{"compound": "CHCCHC adsorbed on θ-CuAl2(001) with Al termination", "method": "RPBE//rev-vdW-DF2", "remark": "the same calculation in rev-vdW-DF2 missed its lab check; the surface itself rearranges", "formation energy (against CH4(g) and H2(g)) [eV]": 6.86}
{"compound": "amorphous In-Ga-Zn oxide (In:Ga:Zn = 4:2:3)", "system": "Zn atom (neighbours O at 1.87, 1.90, 1.96 and 2.28 Å; nearest metal Zn at 3.01 Å; 2.19 Å from the defect) at an O vacancy (charge +2; the missing O was bonded to 1 In, 1 Ga and 1 Zn; nearest metals Zn at 2.2 Å, In at 2.2 Å, Ga at 2.3 Å, Zn at 3.3 Å and In at 3.4 Å)", "method": "r2SCAN meta-GGA", "remark": "such values missed their lab check; a learned potential made the glass", "quadrupole coupling C_Q of ⁶⁷Zn [MHz]": 42.1, "field-gradient asymmetry η": 0.50}
{"compound": "bare W(110) surface", "system": "Mo(CO)6 adsorbed on a full inhibitor layer of 2,2,6,6-tetramethyl-3,5-heptanedione (enol) (bound by Hthd → C11H19O2* + ½ H2; 1.3 per nm²), less one molecule per cell,, 1.48 nm² cell", "method": "optB88-vdW//r²SCAN+rVV10", "remark": "not checked against measurements; the adsorbed molecule has taken so much charge that it has all but reacted", "molecular adsorption energy (negative if bound) [eV]": -4.77}
{"compound": "beta-Si3N4", "space_group": "P63/m", "system": "Bi on Si's site, net spin 1 μB at charge 0 and 0 μB at charge -1, in a metastable form at charge -1", "method": "HISS", "remark": "one charge is never the lowest (negative U); such barriers missed their lab check, and real ones can be far lower", "Marcus capture barrier (electron capture at charge 0) [eV]": 1.46, "classical capture barrier from the configuration-coordinate curves (hole capture at charge -1) [eV]": 2.20, "Marcus capture barrier (hole capture at charge -1) [eV]": 1.49}